| crystal | space group | case | theory | result | measured |
|---|---|---|---|---|---|
| HfTiO4 | No. 115 | at 20 gigapascals | PW91 | calculated band gap E_g 2.36 eV | HfTiO4 (orthorhombic, Pbcn): optical gap 3.42 eV (film, annealed, indirect allowed transition, XPS Hf:Ti 0.38:0.62, optical absorption) |
| TiMoN2 | No. 164 | fixed WMoN2 cell | DFT (PBE) | average DOS within approximately ±0.2 eV of the Fermi level 0.254 states/eV per atom; average band velocity magnitude at E_F 3.678 10⁵ m/s | - |